{"compound": "Cs2TiPo3O12", "space_group": "R-3m", "method": "r2SCAN", "oxygen 2p occupation number per atom": 4.9, "occupied O 2p band center relative to the valence band maximum [eV]": -1.93}
{"compound": "Bi4 Mn1 Se7", "space_group": "C2/m", "method": "r2SCAN+rVV10", "bulk-to-shear modulus ratio": 1.84, "longitudinal wave speed cL [km s⁻¹]": 3.08, "transverse speed of sound [km s⁻¹]": 1.73, "average sound velocity [km s⁻¹]": 1.92, "Debye temperature (ΘD) [K]": 190, "κph,min [W m⁻¹ K⁻¹]": 0.40}
{"compound": "Ir1 Ni1 Rh6", "space_group": "P4/mmm", "method": "r2SCAN", "Ni-3d N(EF) per eV per Ni atom": 1.10, "Rh-4d N(EF) per eV per Rh atom": 1.00, "Ir-5d N(EF) per eV per Ir atom": 0.92}
{"compound": "Hf1 Pd1 Pt2", "space_group": "P4/mmm", "method": "r2SCAN", "lightness in the CIE L*a*b* color space": 82, "a* value": 2, "color parameter b*": -1, "CIELAB chroma C*": 2}
{"compound": "Cu2 Sc1 Zr2", "space_group": "P4/mbm", "method": "r2SCAN", "optical dielectric constant (real part, 633 nm)": -4.9, "imaginary permittivity ε″ at 633 nm": 12}
{"compound": "B1 Cu2 In2 Pt4", "space_group": "I4/mmm", "method": "r2SCAN", "bulk resistivity times mean free path along the axis where the product is largest [×10⁻¹⁶ Ω m²]": 14.5}
{"compound": "Al1 Hf3 N1", "space_group": "Cmcm", "method": "r2SCAN", "second-order elastic constant C44 [GPa]": 96.2, "second-order elastic constant C55 [GPa]": 128, "second-order elastic constant C66 [GPa]": 148}
{"compound": "Ac1 F8 K1 Zn2", "space_group": "I-4", "method": "r2SCAN", "electron density-of-states effective mass [mₑ]": 0.55, "effective conduction band density of states (300 K) [per cm³]": 1e+19, "energy separation to the next conduction band [eV]": 2.74, "effective hole mass [mₑ]": 34, "valence-band density-of-states effective mass [mₑ]": 17, "effective density of states at the valence band edge at 300 K [per cm³]": 1.8e+21}
{"compound": "Zr3AlN", "space_group": "Cmcm", "method": "r2SCAN", "400–700 nm absorption cross section per volume of a sphere in water in the small-particle limit [μm²/μm³]": 16, "700–1350 nm absorption cross section per volume of a sphere in water in the small-particle limit [μm²/μm³]": 6.1}
{"compound": "Cu1 Ga1 Ir1 V1", "space_group": "F-43m", "method": "r2SCAN", "Ir–Ga nearest-neighbor distance [Å]": 2.59, "V–Cu nearest-neighbor distance [Å]": 2.59, "V–Ir nearest-neighbor distance [Å]": 2.59}
{"compound": "Ba3 Mg3 Zn8", "space_group": "Immm", "method": "r2SCAN", "lightness in the CIE L*a*b* color space": 86, "a* value": -1, "color parameter b*": 8, "CIELAB chroma C*": 8}
{"compound": "Al1 O3 V1", "space_group": "P-1", "method": "r2SCAN+U", "effective mass of electrons at an angle of 39° to the normal of the ab plane [mₑ]": 3.5, "effective electron mass at 40° to the c direction [mₑ]": 23}
{"compound": "ZnIBr", "space_group": "Ima2", "method": "r2SCAN+rVV10 shifted to the HSE06 gap", "lowest photon energy with direct absorption coefficient α_dir ≥ 1 μm⁻¹ [eV]": 4.59, "calculated absorption onset energy minus bandgap [eV]": 0.07, "lowest photon energy with direct absorption coefficient α_dir ≥ 10 μm⁻¹ [eV]": 5.03, "absorption coefficient at 589 nm from direct transitions [per μm]": 0.00, "ideal solar cell efficiency for a 0.5 μm thick absorber with direct absorption only [%]": 0.0}
{"compound": "Ba1 Ga1 La1 O4", "space_group": "P21/m", "method": "r2SCAN", "Ga–O nearest-neighbor distance [Å]": 1.84, "La–O nearest-neighbor distance [Å]": 2.41, "Ba–O nearest-neighbor distance [Å]": 2.58}
{"compound": "ordered Cs0.5Na0.5H", "space_group": "P4/nmm", "method": "r2SCAN", "dE_g/dP [meV/GPa]": 74.2, "calculated dE_g/d ln V [eV]": -1.04, "calculated slope of the minimum direct gap vs. ln(V/V0) [eV]": 0.06, "modulus of hydrostatic compression [GPa]": 14.0}
{"compound": "Bi1 Li3 Mg2 O6", "space_group": "C2/m", "method": "r2SCAN", "electron density-of-states effective mass [mₑ]": 0.65, "effective conduction band density of states (300 K) [per cm³]": 1.3e+19, "energy separation to the next conduction band [eV]": 4.25, "effective hole mass [mₑ]": 2.5, "valence-band density-of-states effective mass [mₑ]": 5.4, "effective density of states at the valence band edge at 300 K [per cm³]": 3.1e+20}